Computed values

## Ti5MoCo4 in P4/mmm, neutral Ti vacancy (site 1 of 3), 40-atom cell
DFT-PBEsol results
DOS near E_F (about ±0.4 eV): 0.964 states/eV per atom